amorphous InGaZnO₄, Zn atom (bonded to 4 O; 3.72 Å from the defect) at interstitial H (charge -1; as H on metal; nearest metals Zn at 1.7 Å, Zn at 1.7 Å, Zn at 2.6 Å, Zn at 2.8 Å and Zn at 3.3 Å) by r²SCAN (remark: not checked against measurements; a learned potential made the glass; usually not the lowest form at this charge; includes a lasting rearrangement of the glass; without the cell's charged background, about 0.2 eV higher per unit of positive charge; with the core hole its sign may differ) => ΔE_B(Zn 1s, initial state) with respect to the pristine-film Zn average -0.19 eV, initial-state Zn 1s core-level binding energy shift relative to the same atom in the defect-free structure -0.15 eV